Simulation summary

Q: What does DFT-PBEsol give for In3GaAl2N6 (space group P3m1) (+2.4% biaxial strain in the (11-20) plane)?
A: The perpendicular strain ε<sub>⊥</sub> along the (11-20) normal is -1.666 %.

Task: estimate the DFT-PBEsol result for hexagonal diamond Sn (space group P63/mmc) (-2% biaxial strain in the (11-20) plane).
Answer: perpendicular strain ε<sub>⊥</sub> along the (11-20) normal 1.481 %

Q: What does PBE+D3(BJ) give for In<sub>3</sub>GaSe<sub>4</sub> (indium gallium selenide) (space group P3m1) (+1% biaxial strain in the (11-20) plane)?
A: The perpendicular strain ε<sub>⊥</sub> along the (11-20) normal is -0.459 %.

Q: What does DFT-PBEsol give for Sn5SiGe6 (space group P3m1) (-3% biaxial strain in the (11-20) plane)?
A: The perpendicular strain ε<sub>⊥</sub> along the (11-20) normal is 2.045 %.

Q: What does DFT-PBEsol give for the Tb-Y-Al compound TbYAl<sub>4</sub> (space group P6/mmm) (-2.4% biaxial strain in the (11-20) plane)?
A: The perpendicular strain ε<sub>⊥</sub> along the (11-20) normal is 1.170 %.

Q: What does DFT-PBE give for TiAl (space group P-6m2) (-0.8% biaxial strain in the (11-20) plane)?
A: The perpendicular strain ε<sub>⊥</sub> along the (11-20) normal is 1.228 %.

Task: estimate the DFT-PBE result for NiAs-type MoN (space group P6<sub>3</sub>/mmc) (-2.25% biaxial strain in the (11-20) plane).
Answer: perpendicular strain ε<sub>⊥</sub> along the (11-20) normal 1.798 %

Task: estimate the DFT-PBE result for 211 MAX phase AlNb<sub>2</sub>C (-2% biaxial strain in the (11-20) plane).
Answer: perpendicular strain ε<sub>⊥</sub> along the (11-20) normal 1.477 %

Task: estimate the DFT-PBEsol result for CrTi<sub>2</sub>CN<sub>2</sub> (space group P-3m1) (-1.5% biaxial strain in the (11-20) plane).
Answer: perpendicular strain ε<sub>⊥</sub> along the (11-20) normal 0.881 %

Q: What does DFT-r2SCAN give for ScIn<sub>2</sub>YN<sub>4</sub> (scandium indium yttrium nitride) (space group P3m1) (+3% biaxial strain in the (11-20) plane)?
A: The perpendicular strain ε<sub>⊥</sub> along the (11-20) normal is -2.811 %.

Q: What does DFT-PBEsol give for Pb<sub>2</sub>HfTiO<sub>6</sub> (lead hafnium titanium oxide) (space group R3m) (+0.5% biaxial strain in the (11-20) plane)?
A: The perpendicular strain ε<sub>⊥</sub> along the (11-20) normal is -0.388 %.

Q: What does DFT-PBEsol give for ScCdInO<sub>4</sub> (scandium cadmium indium oxide) (space group R3m) (-2% biaxial strain in the (11-20) plane)?
A: The perpendicular strain ε<sub>⊥</sub> along the (11-20) normal is 2.635 %.

Q: What does DFT-r2SCAN give for Ga<sub>3</sub>Al<sub>5</sub>As<sub>8</sub> (gallium aluminum arsenide) (space group P3m1) (+2.4% biaxial strain in the (11-20) plane)?
A: The perpendicular strain ε<sub>⊥</sub> along the (11-20) normal is -1.204 %.

Q: What does DFT-PBEsol give for Y<sub>3</sub>Sc<sub>2</sub>GaN<sub>6</sub> (yttrium scandium gallium nitride) (space group P3m1) (+0.8% biaxial strain in the (11-20) plane)?
A: The perpendicular strain ε<sub>⊥</sub> along the (11-20) normal is -0.537 %.

Task: estimate the DFT-PBEsol result for alpha-Si<sub>3</sub>N<sub>4</sub> (space group P31c) (-0.5% biaxial strain in the (11-20) plane).
Answer: perpendicular strain ε<sub>⊥</sub> along the (11-20) normal 0.343 %

Task: estimate the DFT-PBE result for HfMoN<sub>2</sub> (hafnium molybdenum nitride) (space group P-3m1) (-2% biaxial strain in the (11-20) plane).
Answer: perpendicular strain ε<sub>⊥</sub> along the (11-20) normal 1.522 %

Q: What does DFT-PBEsol give for Al<sub>2</sub>PAs (space group P3m1) (-3% biaxial strain in the (11-20) plane)?
A: The perpendicular strain ε<sub>⊥</sub> along the (11-20) normal is 2.446 %.

Q: What does DFT-PBEsol give for Ge3Si (space group R3m) (-2.4% biaxial strain in the (11-20) plane)?
A: The perpendicular strain ε<sub>⊥</sub> along the (11-20) normal is 1.330 %.

Task: estimate the DFT-PBEsol result for Cd<sub>2</sub>SSe (space group P3m1) (+1.5% biaxial strain in the (11-20) plane).
Answer: perpendicular strain ε<sub>⊥</sub> along the (11-20) normal -1.624 %

Q: What does DFT (LDA) give for 21R-SiC (space group R3m) (+1.5% biaxial strain in the (11-20) plane)?
A: The perpendicular strain ε<sub>⊥</sub> along the (11-20) normal is -0.471 %.

Task: estimate the DFT-PBE result for Zr<sub>2</sub>HfCN<sub>2</sub> (space group P3m1) (-2% biaxial strain in the (11-20) plane).
Answer: perpendicular strain ε<sub>⊥</sub> along the (11-20) normal 1.260 %

Task: estimate the DFT-PBE result for the Pd-Hg compound Pd<sub>5</sub>Hg (space group P3m1) (-1% biaxial strain in the (11-20) plane).
Answer: perpendicular strain ε<sub>⊥</sub> along the (11-20) normal 1.554 %

Q: What does DFT-r2SCAN give for ScAuGe (scandium gold germanide) (space group P6<sub>3</sub>mc) (+3% biaxial strain in the (11-20) plane)?
A: The perpendicular strain ε<sub>⊥</sub> along the (11-20) normal is -2.730 %.

Q: What does DFT-PBE give for HfZr5N6 (space group P-6m2) (+1.2% biaxial strain in the (11-20) plane)?
A: The perpendicular strain ε<sub>⊥</sub> along the (11-20) normal is -0.619 %.

Q: What does DFT-PBEsol give for 4H-MnBaO<sub>3</sub> (+3% biaxial strain in the (11-20) plane) (remark: not the ground state)?
A: The perpendicular strain ε<sub>⊥</sub> along the (11-20) normal is -1.721 %.

Task: estimate the DFT-PBEsol result for HfZr3C3N (space group R3m) (+1.6% biaxial strain in the (11-20) plane).
Answer: perpendicular strain ε<sub>⊥</sub> along the (11-20) normal -0.784 %

Task: estimate the DFT-PBE result for TiVO<sub>3</sub> (titanium vanadium oxide) (space group R3c) (-0.8% biaxial strain in the (11-20) plane).
Answer: perpendicular strain ε<sub>⊥</sub> along the (11-20) normal 0.933 %

Q: What does DFT-PBEsol give for Co<sub>3</sub>Ni<sub>4</sub>Ge<sub>4</sub> (cobalt nickel germanide) (space group P3m1) (+0.5% biaxial strain in the (11-20) plane)?
A: The perpendicular strain ε<sub>⊥</sub> along the (11-20) normal is -0.482 %.

Task: estimate the DFT-PBEsol result for the Ag-In compound AgIn (space group P-6m2) (+1% biaxial strain in the (11-20) plane).
Answer: perpendicular strain ε<sub>⊥</sub> along the (11-20) normal -1.953 %

Q: What does DFT-PBEsol give for InNbC<sub>2</sub> (indium niobium carbide) (space group P6<sub>3</sub>mc) (-1.2% biaxial strain in the (11-20) plane)?
A: The perpendicular strain ε<sub>⊥</sub> along the (11-20) normal is 1.199 %.

Task: estimate the DFT-PBE result for Ta<sub>2</sub>W<sub>3</sub>MoN<sub>6</sub> (tantalum tungsten molybdenum nitride) (space group P3m1) (+3% biaxial strain in the (11-20) plane).
Answer: perpendicular strain ε<sub>⊥</sub> along the (11-20) normal -3.525 %

Task: estimate the DFT-r2SCAN result for Ta2W3CN4 (space group P-6m2) (+1% biaxial strain in the (11-20) plane).
Answer: perpendicular strain ε<sub>⊥</sub> along the (11-20) normal -0.567 %